Computed values

Crystal; Case; Functional; Result
TaS2; freestanding sheet, 180°-twisted bilayer, S-on-S stacking; LDA (VWN); N(E) within ~0.2 eV of EF 0.754 states/eV per atom
VS2; sheet, two layers, parallel, S over a hollow; DFT (LDA); "N(E) within ~0.2 eV of EF 0.936 states/eV per atom; spin polarization near EF -4.67 %; maximum spin magnetic moment on a single atom 0.137 μ_B"